When the aqueous conversion of [NbO(O2)2(H2O)2]⁻ (roughly pentagonal bipyramidal, singlet, ligand bound by 4 O) to [Nb(O2)2(OH)2(H2O)]⁻ (pentagonal bipyramidal, singlet, ligand bound by 4 O) (balanced by liquid water; ligand, in any protonation state: peroxide) is calculated with PBE0-D3(BJ)/SMD//B3LYP-D4 with no outer waters (remark: not checked against measurements), the standard-state Gibbs free energy change (25 °C) is -9.0 kJ mol⁻¹.